a regular Ge-Ge bond with added F near the interface of GeO2 on Ge(001) (1.1 Å into the Ge from interface 1) was studied in TASK (remark: one site in one model; shallow levels aren't counted), where its thermodynamically stable charge state with the Fermi level at the Ge valence band maximum equals 1 e and its equilibrium charge state at E<sub>F</sub> = E<sub>C</sub> in Ge equals -1 e.